DFT results

r2SCAN meta-GGA predicts that Zn3Ga6Ge2SiAs3P9 [Cm] (carriers: holes, level: amset, length: 16, thickness: 5, oxide: 1, gates: 2, supply: 0.7, off: -8) has a pFET subthreshold swing of 69 mV per decade, a p-MOSFET drain-induced barrier lowering of 47 mV/V, a hole mobility along the channel of 480 cm² V⁻¹ s⁻¹ and a polar optical phonon scattering rate of holes in the channel of 8.7 per ps.
r2SCAN meta-GGA predicts that ZnGa2GeAsP3 [Cm] (carriers: holes, level: amset, length: 16, thickness: 5, oxide: 1, gates: 2, supply: 0.7, off: -8) has a pFET subthreshold swing of 69 mV per decade, a p-MOSFET drain-induced barrier lowering of 48 mV/V, a hole mobility along the channel of 388 cm² V⁻¹ s⁻¹ and a polar optical phonon scattering rate of holes in the channel of 10.5 per ps.